Simulation summary

Compound, Space group, Theory, Absorption cross section per unit volume of a small sphere in water from 400 to 700 nm [μm²/μm³], Absorption cross section per unit volume of a small sphere in water from 700 to 1350 nm [μm²/μm³]
Mg5Rh6Sn, #65, r²SCAN, 22, 7.1
LaCuAgIn, F-43m, r²SCAN, 24, 4.2
LaRhPtAl5, #44, r²SCAN, 18, 5.5
Y2HfAl9, #123, r²SCAN, 11, 6.2
Ga2AlSn, #166, r²SCAN, 4.9, 1.1
Ni2ZnSi2, #164, r²SCAN, 13, 7.9
Pd2Pt5Al, Pbam, r²SCAN, 13, 2.6
Y2RhGeSi, C2/m, r²SCAN, 16, 6.5
NbV5Mo2, #139, r²SCAN, 11, 4.4
YNiIn, #189, r²SCAN, 15, 6.4
LaScZn2Ga2, P-3m1, r²SCAN, 15, 6.7
LaAu2Sn2, #139, r²SCAN, 14, 4.5